First-principles data

4H-silicon carbide, complex formed by an As-for-Si substitution and a vanadium-for-Si substitution, 4H polytype, charge +1, spin 1/2, on the hexagonal site of Si and the quasi-cubic site of Si, about Cs symmetry, nucleus: C with 3 Si at 1.86 to 1.89 Å and 1 V at 1.94 Å, 1.94 Å from the atom with the most spin, mean of 2 alike
functional: HSE
principal ¹³C hyperfine value (smallest in size): -16.5 MHz
principal ¹³C hyperfine value (middle in size): -19.0 MHz
principal ¹³C hyperfine value (largest in size): -19.6 MHz
core-polarization part of the isotropic ¹³C hyperfine coupling: 4.45 MHz

diamond (carbon), substitutional Be dopant, charge +1, spin 3/2, about Td symmetry, nucleus: C with 4 C at 1.53 to 1.54 Å, 5.05 Å from the atom with the most spin, mean of 12 alike
functional: HSE
principal ¹³C hyperfine value (smallest in size): 0.05 MHz
principal ¹³C hyperfine value (middle in size): -0.07 MHz
principal ¹³C hyperfine value (largest in size): 1.64 MHz
core-polarization part of the isotropic ¹³C hyperfine coupling: -0.48 MHz